DFT results

Q: What does HSE06 on r2SCAN geometries give for an O atom (bonded to 1 In, 2 Ga and 1 Zn at 1.83 to 2.26 Å) in amorphous InGaZnO4 (defect-free, quenched sample 7) (remark: such values missed their lab check; a learned potential made the glass)?
A: The electric quadrupole coupling constant C_Q of the O-17 nucleus is -2.51 MHz.

Q: What does transition-state theory on rev-vdW-DF2//r2SCAN+rVV10 give for tetrakis(dimethylamido)hafnium adsorbed on a full inhibitor layer of aniline (bound by aniline + OH* → C6H6N* + H2O; 4.2 per nm²), less one molecule per cell, on amorphous HfO₂ surface with an OH density of 6.7 nm⁻² (cell footprint 1.19 nm²) (remark: not checked against measurements; one patch of a glass that a learned potential made; with estimated vibrations)?
A: The Arrhenius E_des for intact molecular desorption at 250 °C is 0.63 eV, the log10 of the rate coefficient for molecular desorption in s⁻¹ at 150 °C is 11.6 and the log10 of the rate coefficient for molecular desorption in s⁻¹ at 250 °C is 13.0.

Task: estimate the one-shot HSE06 on r2SCAN+rVV10 orbitals and geometries result for a free-standing (-111) film of 6 cation layers cut from monoclinic (P21/c) ZrO2 (bare, doped with 2 Al for Zr and 1 O vacancy per 44 Å² cell, dopants in the outermost cation layer) (remark: the same calculation in r2SCAN+rVV10 missed its lab check; the doped film is only metastable with the dopants in the middle).
Answer: segregation energy relative to the film center (negative = favorable) -0.561 eV per Al

Task: estimate the r2SCAN-D4/SMD//B3LYP-D4 result for hydrolytic cleavage of the tantalum–oxygen bond of the Ta₂O₅ model compound TaO(OH)₂-OTaO(OH)₂ by H₃O⁺ in aqueous acid (extra explicit H2O: 4, etchant: 1 mol/L, reaction type: hydrolysis) (remark: this method missed its lab check; the metal has fewer neighbors than in many solids, so may react far more easily than its film; the metal may hold too few waters; ωB97M-V's barriers on metals are below measured ones; forms with a further bridge, which can be much lower, were left out).
Answer: free energy of activation ΔG_act (25 °C, max. rise from reactants or any prior minimum) 65.1 kJ mol⁻¹ and base-10 logarithm of the per-bond Eyring rate in s⁻¹ at 25 °C and an etchant concentration of 1 mol L⁻¹ 1.4

Task: estimate the LDA result for Pb-substituted polar orthorhombic HfO₂ with Pb on 6.25% of cation sites and 3.12% of the O sites vacant to compensate it (σ = 0, one Hf₃₀Pb₂O₆₂ SQS supercell, coherent polarization reversal with polar/spacer layer exchange) (remark: the same calculation in r2SCAN+rVV10 missed its lab check; real films switch at far lower fields).
Answer: forward-switching intrinsic Ec, from the steepest gradient of the energy–polarization path 13.0 MV/cm and intrinsic coercive field from the maximum slope of the switching path, backward 4.4 MV/cm

Task: estimate the r²SCAN result for ZnO (space group P63mc) doped with 1.2×10²¹ cm⁻³ Y (2.78% of the Zn sublattice) (periodic neutral impurities, r2SCAN lattice of the undoped host, spin-orbit coupling neglected) (remark: not checked against measurements).
Answer: VBM energy of the doped crystal relative to the pristine VBM, after alignment at the host cores -0.019 eV, spectral weight retained by the valence band edge 90 %, VBM weight on Y 0.1 %, ΔE_CBM (doped minus undoped, host cores aligned) 0.016 eV, remaining spectral weight at the bottom of the conduction band 96 % and CBM weight on Y 1.7 %

Task: estimate the rev-vdW-DF2//r2SCAN+rVV10 result for the reaction Ni* + 2 Cl* + 2 NH3(g) → Ni vacancy + NiCl2(NH3)2(g) at a top Ni atom (originally bonded to 5 Cl) on NiCl₂(101̄4) (simulation cell with a 1.44 nm² cross-section parallel to the surface) (remark: not checked against measurements; another spin state is close in energy).
Answer: overall reaction energy, normalized per atom removed 0.15 eV

Task: estimate the r2SCAN+rVV10 result for the reaction 1/2 F2(g) → F(surface) on F-covered InP(110) at a coverage of 16.3 F atoms/nm², starting from the clean surface (simulation cell with a 1.47 nm² cross-section parallel to the surface) (remark: this method missed its lab check on metals; a rebuilt layer, which a real surface needn't reach).
Answer: average reaction energy from zero to this coverage -3.50 eV and average ΔE of reaction over the coverage range from 12.2 per nm² to the present coverage -3.37 eV